Crystal & System & Theory & Remark & Result \\
\hline
Ir(C2H4) adsorbed on Ir(100) & - & optB88-vdW//rev-vdW-DF2 & the same calculation in rev-vdW-DF2 missed its lab check & E_f [reference phases: Ir(s), CH4(g), H2(g)] 1.19 eV \\
SiH2I adsorbed on Si-terminated PtSi(011) (axes b < a < c) precovered with 3.8 CH3 per nm² & surface cell area 1.58 nm² & rev-vdW-DF2 & this method missed its lab check on clean surfaces & ΔEf (vs. SiH4(g), HI(g), H2(g)) -1.79 eV; ΔE_ads relative to the clean surface (positive = weaker adsorption) 0.00 eV \\
Ti(CH3NCH2)(N(CH3)2)3 adsorbed on Si/Ti-terminated C54-TiSi2(131) (axes a < b < c) & - & rev-vdW-DF2 & this method missed its lab check & formation energy referenced to solid Ti and gas-phase CH4, NH3 and H2 2.87 eV \\
interstitial O near the interface of amorphous SiO2 on amorphous InGaZnO4 (model 2) & 4.0 Å into the amorphous InGaZnO4 from interface 2, bonded to 2 In + 1 Zn at charge +2, bonded to 2 In + 1 Zn at charge -2, Fermi level at the VBM of amorphous InGaZnO4, against O2 molecules & HISS & one site in one model; the defect moves or rebonds away from this site; not converged with the cell's size; its depth differs with its charge; not checked against measurements & formation energy, charge state -1 3.23 eV \\
CH3O(ads) on C2H5-precovered Ru(10-15) with a C2H5 areal density of 5.9 × 10^14 cm⁻² & surface cell area 1.35 nm² & optB88-vdW//rev-vdW-DF2 & the same calculation in rev-vdW-DF2 missed its lab check on clean surfaces; the layer rearranges into a higher form than its reference, and a lower one may exist; the layer has a lower arrangement that the search missed; the search may have missed a lower arrangement of the layer & ΔEf (vs. CH4(g), H2O(g), H2(g)) 0.77 eV; ΔE_ads relative to the clean surface (positive = weaker adsorption) 0.88 eV \\
Cu(CF3C(O)CC(CF3)O)(vtms) adsorbed on Al/Cu-terminated η2-CuAl(001) (axes b < c < a) & vtms: vinyltrimethylsilane, SiC5H12 & RPBE//rev-vdW-DF2 & the same calculation in rev-vdW-DF2 missed its lab check & formation energy with respect to solid Cu and gas-phase CH4, SiH4, H2O, HF and H2 14.78 eV \\
O_i near the a-ZrO2/a-SiO2 interface & 0.4 Å into the amorphous ZrO2 from interface 1, bonded to 1 O + 1 Zr at charge +2, bonded to 1 Si + 1 Zr at charge -2, Fermi level at the VBM of amorphous ZrO2, against O2 molecules & HSE06 & one site in one model; includes a wider rearrangement of the stack; not converged with the cell's size; not checked against measurements & formation energy, charge state +2 -0.45 eV; formation energy, charge state +1 0.09 eV; formation energy, charge state 0 1.41 eV; formation energy, charge state -1 2.98 eV; formation energy, charge state -2 4.10 eV \\
F_i in a-In2O3 & site where it relaxes to a fluoride ion in the -1 charge state, d(F–In) = 2.21, 2.22, 2.44 Å, EF = EC, μ_F = ½E(F2) & r²SCAN & a learned potential made the glass; not checked against measurements; one site in one model & formation energy of the defect in the -1 charge state -2.93 eV \\